surface-hydroxylated m-HfO2(001) (7.6 OH_br/nm²), surface Hf atom (bonded to 6 O, and to N of the adsorbate; 0.9 Å below the adsorbate-free surface's top heavy atom) beside the adsorbed product of the step O-H* + Hf(NEtMe)4 → O-Hf(NEtMe)3* + HNEtMe, areal coverage of 0.95 per square nanometer by PBEsol ΔSCF on r²SCAN+rVV10 geometries (remark: its lab check passed, but had no case like this; its calibration, in a metal, may not carry over; the product may have lower forms; less sure for a transition metal in a compound) => core-level Hf 4f7/2 binding energy (from the vacuum level of the adsorbate-free surface, calibrated to one measured line) 20.97 eV